| Formula | Symmetry | Functional | Remark | Result |
|---|---|---|---|---|
| Ba2Ga2Al | C2/m, #12 | r2SCAN | - | unscreened plasma energy of free electrons 1.79 eV; least unscreened plasma energy over polarisations 1.59 eV; lowest plasmon 10.48 eV; sunlight absorbed by an opaque piece 47 %; daylight through a 10 nm film 21 %; width of hyperbolic range 0.00 eV |
| ZrPdAgZn | F-43m, #216 | r2SCAN | metallic, and in good metals electrons carry most of the heat | bulk over shear modulus 7.36; longitudinal sound speed 4.21 km/s; transverse sound speed 1.43 km/s; mean sound speed 1.62 km/s; Debye temperature 188 K; minimum lattice thermal conductivity 0.60 W/(m K) |
| UV2O8 | Pnma | r2SCAN | - | r2SCAN gap without the coupling 2.55 eV |
| K2Pu2Cl7 | Cmmm, #65 | r2SCAN+rVV10 | - | calculated band gap 0.00 eV |
| BaBi3 | C2/m, #12 | r2SCAN+rVV10 | - | states at Fermi level with spin-orbit coupling 0.22 per eV per atom |
| Ba2Pd6InB | R-3m | r2SCAN | - | field gradient Vzz (Ba) -0.60 ×10²¹ V/m²; field gradient's asymmetry (Ba) 0.00; quadrupole coupling size (Ba) 3.40 MHz; highest NQR line (Ba) 1.70 MHz; field gradient Vzz (Pd) -6.67 ×10²¹ V/m²; field gradient's asymmetry (Pd) 0.42 |
| BiTaF8 | P21/m, #11 | r2SCAN + spin-orbit coupling | - | valence spin splitting 0.00 meV; valence spin splitting coefficient α 0.00 eV Å; conduction spin splitting 0.00 meV; conduction spin splitting coefficient α 0.00 eV Å |
| BaCa2Zr2O7 | Imm2, #44 | r2SCAN | - | quadrupole coupling size (Ca) 3.10 MHz; highest NQR line (Ca) 0.662 MHz; field gradient Vzz (Zr) -9.23 ×10²¹ V/m²; field gradient's asymmetry (Zr) 0.35; quadrupole coupling size (Zr) 39.3 MHz; highest NQR line (Zr) 11.5 MHz |
| rock-salt CaS | Fm-3m | r2SCAN | - | electron density of states mass 1.1 m_e; effective density of conduction states at 300 K 2.8e+19 per cm³; distance to the next conduction band 3.20 eV; hole mass 0.88 m_e; hole density of states mass 1.8 m_e; effective density of valence states at 300 K 5.8e+19 per cm³ |
| CaAu2SnSe4 | I222, #23 | r2SCAN+rVV10 | - | electron mass within layers 0.34 m_e; electron density of states mass 0.58 m_e; effective density of conduction states at 300 K 1.1e+19 per cm³; distance to the next conduction band 1.12 eV; hole mass 0.75 m_e; hole mass within layers 0.82 m_e |
| ordered Cs0.75Na0.25O2 | I-42m, #121 | HSE06 | - | calculated band gap 2.52 eV |
| Y2ScRhPd2Sn3 | Amm2, #38 | r2SCAN | - | states at the Fermi level per eV per atom of its element (Y 4d) 0.52; states at the Fermi level per eV per atom of its element (Sc 3d) 0.62; states at the Fermi level per eV per atom of its element (Rh 4d) 0.19; states at the Fermi level per eV per atom of its element (Pd 4d) 0.11; states at the Fermi level per eV per atom of its element (Sn 5s) 0.012; states at the Fermi level per eV per atom of its element (Sn 5p) 0.24 |
| Na2MnSe2 | Ibam, #72 | r2SCAN+rVV10 | - | nearest neighbours (Mn–Se) 2.51 Å; nearest neighbours (Na–Se) 2.89 Å |
| AmPt | Cmcm, #63 | r2SCAN | - | sizes of spin moments (with spin-orbit coupling, Am) 6.04 μB; net spin moment (with spin-orbit coupling) 6.51 μB per formula unit |
| K3Cu8S6 | C2/m, #12 | r2SCAN | - | elastic constant (C11) 68.7 GPa; elastic constant (C12) 28.8 GPa; elastic constant (C13) 33.5 GPa; elastic constant (C22) 98.1 GPa; elastic constant (C23) 26.6 GPa; elastic constant (C33) 75.2 GPa |
| A15 V3Ge | Pm-3n, #223 | r2SCAN | - | states at the Fermi level per eV per atom of its element (V 3d) 1.56; states at the Fermi level per eV per atom of its element (Ge 4s) 0.016; states at the Fermi level per eV per atom of its element (Ge 4p) 0.18 |
| Hf4AgIn | Cmmm, #65 | r2SCAN | - | interband ε2 (0.5 eV) 48; interband ε2 (0.75 eV) 42; interband ε2 (1 eV) 31; interband ε2 (1.25 eV) 26; interband ε2 (1.5 eV) 26; interband ε2 (2 eV) 23 |
| KRh2As2 | I4/mmm, #139 | r2SCAN | - | field gradient Vzz (As) -6.04 ×10²¹ V/m²; field gradient's asymmetry (As) 0.00; quadrupole coupling size (As) 45.4 MHz; highest NQR line (As) 22.7 MHz |
| La2PdZn4Al3 | P-4m2, #115 | r2SCAN | - | states at the Fermi level 0.42 per eV per atom |
| ordered Ba0.5Sr0.5Pd2 | F-43m, #216 | r2SCAN | - | colour CIELAB (L*) 79; colour CIELAB (a*) -9; colour CIELAB (b*) 13; colour CIELAB (C*) 15 |
| LaNiCuGaSn | P4/nmm, #129 | r2SCAN | - | interband ε2 (3 eV) 9.4; interband ε2 (5 eV) 7.5 |
| Pd2GeO6 | Pnnm, #58 | r2SCAN | - | elastic constant (C11) 183 GPa; elastic constant (C12) 113 GPa; elastic constant (C13) 139 GPa; elastic constant (C22) 416 GPa; elastic constant (C23) 146 GPa; elastic constant (C33) 376 GPa |
| MnGa2 | P4/mmm, #123 | r2SCAN | - | reflectance (450 nm) 52 %; reflectance (550 nm) 45 %; reflectance (633 nm) 40 %; reflectance (650 nm) 40 % |
| Fr6SnBr8 | R-3, #148 | r2SCAN+rVV10 | - | formation energy -1.73 eV/atom |